First-principles data

Compound, Symmetry, Case, Functional, Remark, "Vertical optical emission energy, defect to valence band, charge +2 before capture [eV]", E_abs for hole photoemission to the valence band from q = +3 (vertical) [eV]
monoclinic hafnium(IV) oxide, P21/c, "C replacing O (C_O), on the O site with 3 Hf neighbours at a mean 2.08 Å, net spin 1 μB at charge +3 and 0 μB at charge +2", HISS, it has rearranged away from the named sites; one charge is never the lowest (negative U); the spin is unsure; the host also self-traps holes; such values missed their lab check, 2.32, 4.80